Calculated properties

| compound | space group | system | theory | remark | E_f [eV] |
|---|---|---|---|---|---|
| Sr2As | I4/mmm, #139 | neutral strontium vacancy (8-fold site), 30-atom cell, As-rich | DFT-LDA | doubtful: it includes the strain energy of another functional's geometry | -1.19 |
| IrNi3Si2 | Pmc21 | neutral Ir vacancy, 24-atom cell, from the pure elements | HSE | doubtful: it includes the strain energy of another functional's geometry | 1.67 |
| SnInAuZr | Pmmm, #47 | neutral zirconium vacancy, 32-atom cell, from the pure elements | MACE-MPA-0 (machine-learned potential) | - | 1.15 |
| AsP | P3m1, #156 | neutral oxygen interstitial defect, 36-atom cell, As-rich | HSE06+D3(BJ) | doubtful: it includes the strain energy of another functional's geometry | 0.15 |